Formula  Space group  System  Functional  Remark  Defect formation energy [eV]
Zr3W3Al2C4  P-3m1  neutral C-on-Al antisite, 48-atom cell, from the pure elements  DFT-HSE06  doubtful: it includes the strain energy of another functional's geometry  4.38
CdHg2S3  #5  neutral Hg monovacancy, pure-element reservoirs, 24-atom supercell  r²SCAN+SOC  doubtful: it includes the strain energy of another functional's geometry  2.10
SrPt4Ga2  #136  neutral Sr monovacancy, pure-element reservoirs, 28-atom supercell  DFT-PBEsol  -  3.11
SrPd2S4  #11  neutral S-on-Pd antisite (site 1 of 2), pure-element reservoirs, 28-atom supercell  DFT (LDA)  doubtful: it includes the strain energy of another functional's geometry  1.57
Sn2Si5C6Ge  #1  neutral Ge interstitial, pure-element reservoirs, 28-atom supercell  N12  doubtful: it includes the strain energy of another functional's geometry  4.35
Ag7Al  #2  neutral Ag monovacancy (site 3 of 4), Ag-rich case, periodic cell with 24 atoms  DFT-PBEsol  -  0.93
PbNbO3  #221  neutral Pb monovacancy, pure-element reservoirs, 40-atom supercell  TPSS  doubtful: it includes the strain energy of another functional's geometry  -1.73
Ta2TiC3  #164  neutral Ta monovacancy (site 2 of 2), pure-element reservoirs, 48-atom supercell  DFT-HSE06  doubtful: it includes the strain energy of another functional's geometry  5.78